Calculated properties

CaH2ZnSiO5 (Cc), neutral Si vacancy, 40-atom cell / DFT-PBEsol / total spin moment ms of the cell: 2 μB / maximum site-projected spin moment: 0.669 μB
RhIn5 (Pmma) / DFT-HSE06 / mean density of states in a window of roughly ±0.4 eV centred on EF: 0.299 states/eV per atom
(100)-oriented CoCrAs2 surface (Pmn2_1), t_film = 6.9 Å / DFT (LDA) (remark: doubtful: it includes the strain energy of another functional's geometry) / specific surface energy: 1.48 J/m2
PtSeTe (P3m1), neutral point defect Te_Pt (site 5 of 5), 45-atom simulation cell / optPBE-vdW / mean density of states in a window of roughly ±0.4 eV centred on EF: 0.363 states/eV per atom
Co2AlSi2 (P-3m1), point defect Cu_Al, substitution level 1/6 / DFT-r2SCAN / a: 3.887 Å / lattice constant c: 4.584 Å / average distance from the impurity site to the 6 nearest atoms: 2.359 Å / relative variation of the volume per atom: -0.328 %
WSTe, neutral S-on-W antisite (6-fold site) in a sheet, 36-atom cell, from the pure elements / r2SCAN-L (remark: doubtful: it includes the strain energy of another functional's geometry) / E_form: 4.75 eV
MgSc4Ir2Cu (R-3m), neutral point defect Ir_Sc (next to 1 Cu, 4 Ir, 3 Mg and 6 Sc), relative to the pure elements, supercell of 32 atoms / DFT-HSE06 (remark: doubtful: it includes the strain energy of another functional's geometry) / E_form: 0.74 eV
Pd6AuIn8 (R-3) / DFT-r2SCAN / a: 7.884 Å / lattice constant c: 16.56 Å / calculated density: 9.804 g/cc / mean NN distance: 2.739 Å / shortest interatomic distance: 2.727 Å
ordered In0.875Ga0.125P0.75Sb0.25 (Cm) / DFT-r2SCAN / a: 8.514 Å / unit-cell edge length b: 8.494 Å / lattice constant c: 11.99 Å
PdPtAg2O4 (P2/m) / DFT-r2SCAN (remark: doubtful: the gap is so narrow that the bands may be inverted) / harmonic mean of the directional hole effective masses: 0.655 mₑ
CaGe2O5 (Pbam), Au substituting for Ca, 1 in 4 / DFT-HSE06 / calculated largest spacing between adjacent energy levels near the Fermi level: 2.295 eV / calculated E_gap (HOMO-LUMO): 2.295 eV / total spin moment ms of the cell: 1 μB / maximum site-projected spin moment: 0.582 μB
AgCuZn2 (I-4m2), neutral Cu-on-Ag antisite, 36-atom cell, from the pure elements / DFT-r2SCAN / E_form: -0.17 eV
CrRh8 (I4/mmm) / r2SCAN+rVV10 / ΔHf: -0.04 eV per atom
InGaS2Se (Cm) / DFT-r2SCAN / calculated energy gap: 0.80 eV
Zr2TiNb3N6 (P3m1), neutral point defect Vac_Zr (site 1 of 2), relative to the pure elements, supercell of 48 atoms / DFT-PBEsol / E_form: 3.41 eV
TiCo8 (I4/mmm) / PET-OMat-S (machine-learned potential) / bulk modulus B: 179 GPa
(100)-oriented Cd6SSe4Te surface (C2), t_film = 19.4 Å / DFT-HSE06 / mean NN distance: 2.613 Å / z_max − z_min of the slab's atomic positions: 17.80 Å / shortest interatomic distance: 2.495 Å
cuprite (Cu2O), point defect Cr_Cu, substitution level 1/16 / r2SCAN+rVV10 / total spin moment ms of the cell: 5 μB / maximum site-projected spin moment: 3.961 μB
BiIn2Sb3Te9 (Cm), sheet, N = 2 layers / rVV10 / IP: 5.16 eV
Ba4CaF10 (I4/m), neutral Ba vacancy, 30-atom cell, from the pure elements / optB88-vdW (remark: doubtful: it includes the strain energy of another functional's geometry) / E_form: 14.33 eV
Y5Rh2O12 (C2/m) / DFT-r2SCAN / magnetic moment: 0.16 μB per atom
MgTi2Ir2, (101) film, about 11 Å thick (on the ordered crystal's own axes), with Rh for the outermost Ir / DFT-r2SCAN / work function φ: 3.71 eV
Hf4RhAu (P4/mmm) / DFT-r2SCAN / a: 3.240 Å / lattice constant c: 11.13 Å
ordered GeS0.375Se0.5Te0.125 (Pm), neutral point defect Vac_S (site 3 of 3), 32-atom simulation cell / DFT-HSE06 / calculated largest spacing between adjacent energy levels near the Fermi level: 1.089 eV / calculated E_gap (HOMO-LUMO): 1.089 eV
TiNb2Pt (P42/mmc), neutral Ti vacancy, 32-atom cell / DFT-r2SCAN / mean density of states in a window of roughly ±0.4 eV centred on EF: 0.868 states/eV per atom
cubic CaF2, point defect Co_Ca, substitution level 1/8 / PBEsol0 (remark: doubtful) / calculated largest spacing between adjacent energy levels near the Fermi level: 6.747 eV; vs observed: undoped CaF2 (fluorite, Fm-3m): band gap = 12.0 eV
(10-10)-oriented Sc3CoAl3Sn2 surface (P-62m), t_film = 6.0 Å / DFT-r2SCAN / mean NN distance: 2.634 Å / z_max − z_min of the slab's atomic positions: 4.526 Å / shortest interatomic distance: 2.497 Å
TaNbVW9 (Imm2) / optB88-vdW / mean density of states in a window of roughly ±0.4 eV centred on EF: 0.445 states/eV per atom
(10-11)-oriented Ba2Ag6In surface (P-3m1), t_film = 8.2 Å / BLYP / mean density of states in a window of roughly ±0.2 eV centred on EF: 0.569 states/eV per atom
tetragonal ZrOS / B1WC / calculated energy gap: 1.64 eV
Ca5AuSi2 (Fmmm), point defect Bi_Si, substitution level 1/8 / DFT-HSE06 (remark: doubtful: the average over energy may be far from the value at the Fermi level itself, and can even change the other way) / mean density of states in a window of roughly ±0.4 eV centred on EF: 0.422 states/eV per atom
(001)-oriented SrRuPb2O6 surface (P2_1/c), t_film = 12.4 Å / DFT-r2SCAN (remark: doubtful: it includes the strain energy of another functional's geometry) / specific surface energy: 0.65 J/m2